Computed values

Formula & Space group & System & Functional & Remark & Result \\
\hline
PtCoO$_2$(01$\bar{1}$2) [R$\bar{3}$m] deposited on GaN(0001)B [P6$_3$mc], coincidence cell 2 & - & - & r²SCAN+rVV10 & this method failed a lab check: work of separation & ideal work of separation (W$_{sep}$) 2.04 J m⁻² \\
Au$_3$Ti on top of amorphous ZrO$_2$ & - & - & r2SCAN meta-GGA & a learned potential made the glass; this method failed a lab check: effective work function on HfO₂ & effective metal work function 4.14 eV \\
vertical GaS/GaSe heterostructure of monolayers & - & - & r²SCAN+rVV10 with HSE06 band edges & - & conduction band offset E$_c$(top layer) − E$_c$(bottom layer) -0.189 eV \\
Lu2Hf4Ga3C3 & Cmcm & partner: Cu(111) & r²SCAN+rVV10 & - & adhesion energy per unit area on Cu(111) calculated with r2SCAN+rVV10 3.86 J m⁻²; wetting ratio with the copper (111) surface calculated using r2SCAN with the rVV10 van der Waals correction 1.04 \\
CuRhO$_2$(10$\bar{1}$4) [R$\bar{3}$m] deposited on ZrSe$_3$(001) [P2$_1$/m] & - & - & r²SCAN+rVV10 & - & ideal work of separation (W$_{sep}$) 0.164 J m⁻²; shortest interatomic distance across the interface 2.69 angstrom; interface dipole Δ 0.512 eV \\
P21/m MoTe2(001) on F-43m CdSe(110), fit 2 & - & - & r²SCAN+rVV10 with HSE06 band edges & this method failed a lab check: a barrier's change between two metals on one substrate & n-SBH 0.200 eV; p-SBH 1.19 eV \\
Pmmn Ag3Sn(100) on Fm-3m MgS(100) & - & - & r²SCAN+rVV10 & - & shortest interatomic distance across the interface 2.88 angstrom; interface dipole Δ 0.675 eV \\
MgCl$_2$(0001) [P$\bar{3}$m1] deposited on Rb$_2$Se(111) [Fm$\bar{3}$m] & - & - & r²SCAN+rVV10 & - & ideal work of separation (W$_{sep}$) 0.134 J m⁻²; shortest interatomic distance across the interface 3.33 angstrom; interface dipole Δ 0.210 eV \\
MoS$_2$(0001) [P6$_3$/mmc] deposited on YSF(0001) [P6$_3$/mmc] & - & - & r²SCAN+rVV10 & - & ideal work of separation (W$_{sep}$) 0.276 J m⁻²; shortest interatomic distance across the interface 2.91 angstrom; interface dipole Δ -0.573 eV \\
LaZn$_5$(10$\bar{1}$0) [P6/mmm] deposited on MgBr$_2$(0001) [P$\bar{3}$m1] & - & - & r²SCAN+rVV10 & - & shortest interatomic distance across the interface 3.11 angstrom; interface dipole Δ 0.581 eV \\
Im-3m Fe(100) on Pnma SrZrO3(010) & - & - & r²SCAN+rVV10 & - & shortest interatomic distance across the interface 1.94 angstrom; interface dipole Δ 0.580 eV \\
Cd9O2S7 & P21 & - & HSE06 hybrid DFT & - & calculated minimum direct band gap 1.81 eV; calculated band gap including spin-orbit coupling 1.80 eV \\